Pd₂CuSn [Fm-3m, No. 225], under 4 GPa / OFR2 / electronic density of states near the Fermi level (within about 0.2 eV): 0.372 states/eV per atom / mean Fermi speed: 9.387 10⁵ m/s
Zn₃As₂ [P-3m1, No. 164], using the Zn₃Sb₂ cell parameters / HSE06 / electronic density of states near the Fermi level (within about 0.2 eV): 0.165 states/eV per atom
TcF₆ [R-3, No. 148] / r2SCAN (remark: doubtful: a missing or small moment may come from starting with too little spin, or none) / electronic density of states near the Fermi level (within about 0.2 eV): 1.774 states/eV per atom
CsGaCl₃ [Pm-3m, No. 221], relaxed from P1 / LDA / electronic density of states near the Fermi level (within about 0.2 eV): 0.170 states/eV per atom / relative energy E_rel (reference: Pm-3m structure): 0.00 meV/atom